Formula	Method	E_opt of the first trapped electron [eV]	Binding energy E_b [eV]
threefold F beside Al in polar HfO2 at Δμ(O) = −2.8 eV	VASP (PBEsol, Makov-Payne)	0.755	0.512